First-principles data

compound  space group  case  method  result
tetragonal LaCuO  P4/nmm  same cell size and shape as LaAuO  mBEEF  density of states within about 0.2 eV of the Fermi energy 0.227 states/eV per atom
TiIrGe  P-6m2  -  RPA@r2SCAN  formation energy from the elements -0.72 eV atom⁻¹